{"compound": "ZrCu4Al", "space_group": "F-43m", "method": "PBEsol", "density of states within about 0.4 eV of the Fermi level [states/eV per atom]": 0.547, "shear modulus (Hill average) [GPa]": 49.25, "Young's modulus (Hill average) [GPa]": 133.3, "elastic constant C11 [GPa]": 187.3, "elastic constant C12 [GPa]": 133.1, "elastic constant C44 [GPa]": 73.44}
{"compound": "ordered Hf0.25Zr0.75", "space_group": "Pmm2", "system": "C_i^{×} defect, simulation box of 32 atoms", "method": "r2SCAN+SOC", "density of states within about 0.4 eV of the Fermi level [states/eV per atom]": 0.872}